Computed values

Crystal & System & Theory & Bader charge of C (ground state) [e] \\
\hline
low quartz (silica) & $\mathrm{H_{i}}$-$\mathrm{C_{O}}$ associate, charge +1, atom: C with 1 H at 1.09 Å and 2 Si at 1.87 Å, part of the defect & r²SCAN & -1.07 \\